Simulation summary

Formula & Space group & System & Theory & Remark & Result \\
\hline
a-InGaZnO₄ (low density, 5.24 g/cc) & - & O atom (bonded to 1 In, 1 Ga and 1 Zn; 2.87 Å from the defect) at an O vacancy holding one H (charge -1; as H on metal; the missing O was bonded to 1 Ga and 2 Zn; nearest metals Zn at 1.6 Å, Ga at 1.7 Å, Zn at 2.1 Å, Zn at 2.8 Å and Zn at 3.7 Å) & DFT (r2SCAN) & such values missed their lab check; a learned potential made the glass; it may ionize in a larger cell; metals trap two of the electrons, and in HSE06 such forms are almost never as stable as charge +1 & C_Q(¹⁷O) 4.81 MHz; EFG tensor asymmetry 0.66 \\
aqueous equilibrium [Ce(H2O)8]³⁺ + HPO4²⁻ ⇌ [Ce(HPO4)(H2O)8]⁺ & - & ligand, in any protonation state: phosphate & r²SCAN-D4/SMD//B3LYP-D4 with no outer waters & the same calculation in ωB97M-V/SMD missed its lab check; the method's mean absolute error on like measurements is 8.8 log units; Ce's f orbital was held fixed, which can move it by several kJ/mol & log10 of the stability constant at 25 °C 15.9 \\
low-cristobalite SiO₂(101) (single-silanol coverage: 4.9 nm⁻²) & - & band of the bend of CH bonded to two C (mixed with the rock of CH3 bonded to O; the 2nd highest in wavenumber of 7 such; 2 modes per cell) at the reacting site after the step O-H* + SiPh(OMe)3 → O-SiPh(OMe)2* + MeOH, cell covering 1.6 square nanometres & r²SCAN+rVV10 & not checked against measurements; the product may have lower forms & IR band intensity per simulation cell (electric field along the surface normal) 1.5 km/mol \\
a-Si$_2$N$_2$O & - & one He atom, at one cell's bottleneck, in a ring of 5 Si, 4 N and 1 O atoms, centred 2.1 Å from the nearest atom of the undisturbed glass, closest contact He to N 2.23 Å & PBE0-D3(BJ) on r²SCAN+rVV10 geometries & not checked against measurements; a learned potential made the glass & energy barrier for permeation from the gas phase to the highest saddle point on the most favourable path through the glass 0.88 eV; activation energy for diffusion, from the most stable site to the top of the easiest path through the glass 0.86 eV \\
clean (0001) surface of ruthenium & - & (cyclopentadienyl)tris(dimethylamido)hafnium adsorbed on a full inhibitor layer of ethanethiol (bound by EtSH → C2H5S* + ½ H2; 6.3 per nm²), cell footprint 1.57 nm² & r²SCAN+rVV10 & - & interatomic distance of the closest molecule–inhibitor hydrogen–hydrogen pair 2.18 Å; z(Hf, precursor) − z(top heavy atom, undisturbed layer) 3.8 Å; Bader charge of the adsorbate 0.01 e \\
hexagonal wurtzite Al₀.₆₇Sc₀.₃₃N(0001) slab between the V-terminated (111) surfaces of two VN electrodes shorted together & - & idealized single-domain stack with sharp interfaces, film of 8 cation planes with minority cations ordered in zigzag chains, its in-plane lattice imposed on VN (NaCl prototype) & r²SCAN+rVV10 & not checked against measurements; an electrode reconstructed & out-of-plane polarization ratio P_mid-film/P_bulk 104 % \\
TiSi₂ & Fddd & paired Ti and Si vacancies, a shortest, b intermediate, c longest & RPBE + transition-state theory with r²SCAN vibrations & the same calculation in r2SCAN missed its lab check on diffusion in compounds; a lower path may exist & log10 of the defect diffusion coefficient along the b axis in cm²/s at 300 °C -14.7 \\
otherwise hydrogen-terminated Si(110) surface & - & band of the Si-H stretch of SiH bonded to Si (one mode per cell) at the reacting site after the step Si2H5* → SiH* + SiH4(g) (at two bonded surface atoms (Si-Si2H5 and Si-H)), cell covering 1.3 square nanometres & rev-vdW-DF2 & not checked against measurements; the product may have lower forms & IR band intensity per simulation cell (electric field along the surface normal) 2.7 km/mol \\
diamond (C) & - & F in an interstitial position, 1E20 defects/cc, defect charge +1, free-carrier scattering off & HSE06 (partly with r²SCAN force constants) + T-matrix and Boltzmann transport & the same calculation in r2SCAN missed its lab check on dopants that give free carriers; from a small supercell, whose images affect the defect strongly; rough, as an atom is too loosely held to be harmonic & lattice thermal conductivity κL at 300 K for a boundary mean free path of 20 nm 68.1 W/(m·K); lattice thermal conductivity κL at 300 K for a boundary mean free path of 100 nm 207 W/(m·K); lattice thermal conductivity κL at 300 K for a boundary mean free path of 1000 nm 498 W/(m·K) \\
hydroxylated monoclinic HfO2(-111), with 2.3 terminal OH and 2.3 bridging OH per nm² & - & gain peak (mostly the antisymmetric deformation of CH3 bonded to Si; the lower in wavenumber of 2 such) in the infrared difference spectrum (after less before, reacting groups only, field normal to the surface, 20 cm-1 line width) of the step O-H* + SiMe3Cl → O-SiMe3* + HCl, 1.3 nm² cell & r²SCAN+rVV10 & such values missed their lab check in r2SCAN+rVV10; the product may have lower forms & harmonic wavenumber 1449 cm-1 \\
GaN & - & interstitial Be (Beᵢ) diffusion, path: the lowest for long-range travel within one plane, charge +2 & hybrid DFT (HSE06) & a rival form or path lies close; not checked against measurements & minimum eigenvalue of ΔPij = Pij(saddle) − ⟨Pij(ground state)⟩, averaged over orientations, P being the elastic dipole tensor (positive for expansion) -1.5 eV; intermediate principal component of the activation elastic dipole, saddle point minus orientation-averaged ground state (positive if it expands the crystal) -1.5 eV; ΔP_max, largest principal elastic dipole of the transition state after subtracting the orientation-averaged ground-state dipole (positive for dilatation of the crystal) 0.6 eV \\
loss of the CH₃C(O)CC(CH₃)O ligand from Ru(CH₃C(O)CC(CH₃)O)* to give Ru* + CH₃C(O)CC(CH₃)O* on the Al termination of RuAl(100) & - & - & rev-vdW-DF2 & this method puts whole depositions too far uphill & reaction energy with each species adsorbed separately -0.36 eV \\
reaction HF + Si(GeH₃)(OSiH₃)₃ → SiF(OSiH₃)₃ + GeH₄ in aqueous solution & - & undissociated solutes at 1 mol L⁻¹ in pure water, no explicit solvent molecules & LC-ωPBE-D3(BJ)/SMD//B3LYP-D4 & checked against only a few measurements; the continuum hydrates HF too weakly & ΔG of reaction (25 °C) -130.9 kJ/mol \\
O₂ on Ir(111) in the presence of preadsorbed EtCp (1.9 ligands/nm²) & - & 1.61 nm² of surface per periodic cell & rev-vdW-DF2 & - & Bader net charge Q_ads -0.80 e; work function change upon adsorption, ΔΦ 0.26 eV; highest harmonic wavenumber of the adsorbate 647 cm-1 \\
aqueous cleavage of the Si-O bond of SiH-O at a corner of the cage Si4O6, whose other corners bear H (a cluster model of hydrogen silsesquioxane) by water & - & associative mechanism, in pure water, 3 extra water molecules treated explicitly & ωB97M-V/SMD//B3LYP-D4 & this method missed its lab check & ΔE_elec of the reactant complex vs. separated reactants -20.3 kJ/mol; electronic energy ΔE of the first intermediate (an adduct) with the separated reactants as zero -25.3 kJ/mol; Eel(TS2, 2 H transfers) − Eel(separated reactants) 4.3 kJ/mol; E_elec rel. to isolated reactants (2nd intermediate, adduct) 3.2 kJ/mol; electronic energy of the third transition state relative to the separated reactants (Si-O breaks and 2 H transfers) 8.6 kJ/mol; product complex (PC) electronic energy relative to infinitely separated reactants -98.3 kJ/mol \\
isolated neutral Ca–Ti atom pair & - & lowest state identified, spin-unrestricted SCF & scalar-relativistic CCSD(T) & unlike r2SCAN's & N↑ − N↓ at 0.35 Å separation 0.00; N↑ − N↓ at 0.9 Å separation 2; N↑ − N↓ at 1.6 Å separation 0.00; N↑ − N↓ at 1.8 Å separation 0.00; N↑ − N↓ at 2.4 Å separation 2 \\
gaseous Se(SiMe3)2 & - & name: bis(trimethylsilyl)selenium & ωB97X-D3(BJ) & - & Hirshfeld charge q(Se) -0.21 e; Hirshfeld charge on each trimethylsilyl ligand 0.10 e \\
gaseous BCl2(SMe) & - & name: dichloro(methanethiolato)borane & ωB97M-V without VV10//ωB97X-D3(BJ) & - & permanent electric dipole moment 2.19 D \\
Ga–O bond cleavage in Ga(OH)₂(H₂O)-OGa(OH)₂(H₂O) (a cluster model of Ga₂O₃) by NH₃ in aqueous solution & - & 3 extra explicit H2O, [etchant] = 1 M, incoming ligand coordinates to the metal first & ωB97M-V/C-PCM//B3LYP-D4 & this method missed its lab check; the metal has fewer neighbors than in many solids, so may react far more easily than its film; the metal may hold too few waters; ωB97M-V's barriers on metals are below measured ones; forms with a further bridge, which can be much lower, were left out & Gibbs free energy of activation ΔG‡ at 25 °C for the greatest climb from the reactants or any previously reached minimum 40.4 kJ/mol; lg(k/s⁻¹) per bond from Eyring theory at 25 °C and c(etchant) = 1 mol/L 5.7 \\
pristine m-WO₃(001) & - & ordered monolayer of the phosphonic acid C12H24F3O3P (R-PO(OH)2 → RPO3H* + H*, R = 12,12,12-trifluorododecyl, H* on a surface anion) & BEEF-vdW on rev-vdW-DF2 geometries & this kind of calculation missed its lab check; at one density or more, protons moved, so the layer isn't quite the equation's product & surface density that minimises the energy per molecule, of the two values 1.84 and 3.69 1.84 molecules/nm² \\
amorphous InGaZnO_x (In/Ga/Zn molar ratio 4/1/1) & - & O atom (bonded to 3 In and 1 Zn; to 2 In and 1 Zn without the defect; 3.03 Å from the defect) at an O vacancy (charge +2; the missing O was bonded to 3 In and 1 Zn; nearest metals In at 2.4 Å, In at 2.6 Å, Zn at 2.6 Å, In at 2.7 Å and In at 3.3 Å) & LAK on r²SCAN geometries & such values missed their lab check; a learned potential made the glass & C_Q(¹⁷O) -1.86 MHz \\
coincidence interface of Rh(111) with Si-terminated 3C-SiC(111) & - & 4:3 lattice match, 30° rotation, strains of 0.7% and 0.7% in SiC & r²SCAN+rVV10 & not checked against measurements; an idealized interface & W_sep for cleavage within the Rh, interfacial Rh layer left on the interface 4.53 J/m2 \\
Rh & - & vacancy-assisted diffusion of substitutional Ti on Rh sites, path: the lowest for long-range travel & RPBE & a rival form or path lies close; the same calculation in PBEsol missed its lab check & volume of migration, defined as +∂Em/∂p 2.8 Å3; rate of change of the diffusion barrier with equibiaxial tensile strain in the (111) plane, lowest value over orientations -93 meV/%; strain derivative of the migration barrier for biaxial strain in the (111) plane (tensile positive), maximum over orientations -36 meV/%; smallest signed change in migration barrier per unit tensile strain over all orientations, uniaxial stress along [100] -100 meV/%; maximum strain derivative of the migration barrier over orientations, uniaxial stress along [100] (tensile strain positive) 25 meV/% \\
NH₂/NH-terminated β-Si₃N₄(0001) (6.0 NH₂/nm², 6.0 NH/nm²) & - & etch step (*N)2(*NH)Sn(NH2) + HF(g) + H2O(g) → (*N)2(*NH)SnF + H2O(g) + NH3(g) (HF replacing NH2, with H2O as the proton's relay; Sn in place of the reacting Si atom), computational cell spanning 1.50 nm² in the surface plane & r²SCAN+rVV10 & - & change in supercell dipole along the outward surface normal, from the pre-reaction surface to the post-reaction surface free of gaseous products -0.25 e Å \\
V_O near the a-Al₂O₃/a-In₃GaZn₂O₈ interface & - & z = 0.4 Å into amorphous Al₂O₃, with z = 0 at interface 2 & hybrid DFT (HSE06) & one site in one model; a metastable level; includes a wider rearrangement of the stack; this method missed its lab check & ε(+1/0) − E_VBM, a-In₃GaZn₂O₈ 2.00 eV \\
Pd₃As & I4̄ & r2SCAN-optimized geometry & PBEsol + Boltzmann transport with a constant relaxation time & the same calculation in r2SCAN missed its lab check on Hall coefficients for a constant mean free path; the mean Hall coefficient's sign depends on the scattering that is assumed; so anisotropic that a polycrystal's value can lie far from the mean & weak-field ordinary Hall coefficient at 295 K with the magnetic field along the a axis 0.373 ×10⁻¹⁰ m³/C; ordinary Hall coefficient R0 in the low-field limit (T = 295 K, H ∥ c, negative for electrons) 9.47 ×10⁻¹⁰ m³/C; ordinary ⟨RH⟩ (295 K, B → 0, orientation average) 3.41 ×10⁻¹⁰ m³/C \\
interfacial Cu in Mo(110)/bcc Ta(110) matched in a coincidence cell & - & substituting on the most open Mo site, one solute atom per 0.63 nm², matched at 9:8 surface cells, rotated by 19.5°, Ta strained by 1.1% and 1.1% & DFT (r2SCAN) & not checked against measurements; an idealized interface, with no sites tried inside the Ta; an atom of the conductor has entered the other material & segregation energy ΔE_seg from a bulk Mo substitutional site (negative if bound) -0.80 eV \\
nitrogen at the (110) twist boundary (Σ3) of bcc molybdenum & - & interstitial, 1.19 solute atoms/nm² & PBEsol + Landauer transport & the same calculation in r2SCAN missed its lab check on pure metals' clean boundaries; may not be converged & ΔRA relative to the clean boundary 0.052 fΩ m²; AR 0.794 fΩ m²; 1 − T̄ (T̄ = mean electron transmission probability) 48.7 %; Landauer conductance per unit area 0.6139 ×10¹⁵ S/m² \\
LaMgRh & Pnma & r2SCAN-optimized geometry with lattice parameters b < a < c & DFT (PBEsol) & - & product of bulk resistivity and electron mean free path for current along a, with constant mean free path 29.3 ×10⁻¹⁶ Ω m²; (ρ₀λ)_b, constant mean free path 19.4 ×10⁻¹⁶ Ω m²; resistivity–mean free path product for transport along c, constant-λ approximation 42.6 ×10⁻¹⁶ Ω m²; ρ0λ from the directionally averaged conductivity in the constant-mean-free-path approximation 27.4 ×10⁻¹⁶ Ω m² \\
hexagonal GeO₂ & - & complex of the O vacancy and the O vacancy, charge +1, spin 1/2, about C1 symmetry, nucleus: O with 2 Ge at 1.73 to 1.77 Å, 3.55 Å from the atom with the most spin & PBEsol on HSE06 geometries & this charge is never the stable one & isotropic part of the ¹⁷O hyperfine tensor -20.2 MHz; A_dip(¹⁷O) (A∥ = A_iso + 2A_dip) -4.20 MHz; ¹⁷O CQ -7.60 MHz; site spin magnetisation (Voronoi-cell integration) 0.026 electrons \\
the reaction Cu(Cp)* + H* → Cu* + CpH* on Al-terminated θ-CuAl2(001) & - & - & optB88-vdW//rev-vdW-DF2 & the same calculation in rev-vdW-DF2 missed its lab check; the saddle is only one stage's, and another may be higher; DFT didn't follow the whole path & transition-state energy relative to the separately adsorbed reactants 0.94 eV \\
isolated neutral Li–Be atom pair & - & lowest-lying state found, measured from the free-atom dissociation limit & scalar-relativistic CCSD(T) & not checked against measurements & energy relative to the separated atoms at R = 0.6 Å 34.14 eV; energy relative to the separated atoms at R = 0.7 Å 22.26 eV; energy relative to the separated atoms at R = 0.8 Å 15.63 eV; energy relative to the separated atoms at R = 0.9 Å 11.71 eV; energy relative to the separated atoms at R = 1 Å 9.201 eV; energy relative to the separated atoms at R = 1.1 Å 7.326 eV \\